formula & space group & theory & remark & result & experiment \\
\hline
Ta3VS6 & P6322 & r2SCAN & - & computed band gap with spin-orbit coupling 0.00 eV & band gap 0 eV (metallic, no gap) \\
AuAsO$_4$ & Cc & r²SCAN+rVV10 & - & computed least direct gap 2.23 eV; computed band gap with spin-orbit coupling 2.14 eV & - \\
SrLa4Y3Te8 & R-3m & r²SCAN+rVV10 & - & states at the Fermi level per eV per atom of its element (Sr 4d) 0.34; states at the Fermi level per eV per atom of its element (La 5d) 1.05; states at the Fermi level per eV per atom of its element (La 4f) 0.24; states at the Fermi level per eV per atom of its element (Y 4d) 0.87; states at the Fermi level per eV per atom of its element (Te 5s) 0.006; states at the Fermi level per eV per atom of its element (Te 5p) 0.075 & - \\
Ca$_2$MnAs$_2$ & Cmc2$_1$ & r2SCAN & - & field gradient Vzz (Mn) 2.19 ×10²¹ V/m²; field gradient's asymmetry (Mn) 0.97; quadrupole coupling size (Mn) 17.5 MHz; highest NQR line (Mn) 4.64 MHz & - \\
Ta$_4$Ru$_5$Zn & P4/mmm & r2SCAN & - & states at the Fermi level per eV per atom of its element (Ta 5d) 0.71; states at the Fermi level per eV per atom of its element (Ru 4d) 0.57; states at the Fermi level per eV per atom of its element (Zn 3d) 0.006 & - \\
HfFeP & Pnma & r2SCAN & metallic, and in good metals electrons carry most of the heat & bulk over shear modulus 1.58; longitudinal sound speed 5.50 km/s; transverse sound speed 3.22 km/s; mean sound speed 3.57 km/s; Debye temperature 441 K; minimum lattice thermal conductivity 1.1 W/(m K) & - \\
hexagonal close-packed Os & - & r2SCAN & - & interband ε2 (0.5 eV) 20; interband ε2 (0.75 eV) 15; interband ε2 (1 eV) 15; interband ε2 (1.25 eV) 23; interband ε2 (1.5 eV) 18; interband ε2 (2 eV) 9.3 & - \\
ZnGa$_{11}$ & P6/mmm & r2SCAN & - & resistivity times mean free path along worst axis 7.50 ×10⁻¹⁶ Ω m² & - \\
CoO$_2$ & C2/m & r²SCAN+U & - & magnetic moment 0.00 μB/atom & - \\
SrAg$_{10}$In$_2$ & Fmmm & r2SCAN & - & permittivity at 633 nm (ε1) -19; permittivity at 633 nm (ε2) 10 & - \\
K$_3$SnBr$_6$ & R-3 & r²SCAN+rVV10 & - & energy above hull 67 meV/atom; cohesive energy 2.98 eV/atom; density 3.21 g/cm³; formation energy with spin-orbit coupling -1.463 eV/atom & - \\
Hf$_3$TaC$_4$ & R-3m & r2SCAN & - & resistivity times mean free path along worst axis 18.0 ×10⁻¹⁶ Ω m² & - \\
C$_{22}$H$_{18}$N$_4$O$_4$ & P-1 & r²SCAN+rVV10 & - & formation energy -0.17 eV/atom & - \\
MgInGe & P-62m & r2SCAN & - & permittivity at 633 nm (ε1) -15; permittivity at 633 nm (ε2) 47 & - \\
Ir2CoSi & Cmcm & r2SCAN & - & mean Bader basin volume (Ir) 17.1 Å³; mean Bader basin volume (Co) 9.9 Å³; mean Bader basin volume (Si) 7.8 Å³ & - \\
Ba$_2$GaAsTe$_5$ & Cmc2$_1$ & r²SCAN+rVV10 & - & formation energy -1.05 eV/atom & - \\
BaSrVS4 & P21/m & r²SCAN+rVV10 & - & site moments (V) 0.85 μB & - \\
FeZn$_2$ & Cmcm & r2SCAN & - & mean Bader basin volume (Fe) 12.4 Å³; mean Bader basin volume (Zn) 13.4 Å³ & - \\
Fr2PtH6 & Fm-3m & HSE06 & - & computed band gap 4.87 eV & - \\
CuC$_4$N$_{10}$H$_{10}$Br$_2$ & P-1 & r²SCAN+rVV10 & - & shear modulus 11.3 GPa; Young's modulus 28.2 GPa; Poisson ratio 0.25; density 2.47 g/cm³; hydrostatic bulk modulus 17.7 GPa; universal anisotropy index 2.3 & - \\
chalcopyrite MgSnAs$_2$ & I-42d & GW (G₀W₀@r²SCAN) & - & computed least direct gap 1.49 eV; quasiparticle weight at valence top 0.76; quasiparticle weight at conduction bottom 0.78; computed band gap with spin-orbit coupling 1.42 eV; computed least direct gap with spin-orbit coupling 1.42 eV & - \\
C$_{18}$H$_{26}$ & P-1 & r²SCAN+rVV10 & - & mean Bader charge (C) -0.03 e; mean Bader charge (H) 0.02 e & - \\
Cs$_3$SnTe$_3$ & C2/c & r²SCAN+rVV10 & - & distance to the next valence band 0.00 eV & - \\
Tl$_2$YScS$_4$ & P2/m & r²SCAN+rVV10 & - & energy above hull 13 meV/atom; cohesive energy 4.86 eV/atom; density 5.73 g/cm³; formation energy with spin-orbit coupling -1.621 eV/atom & - \\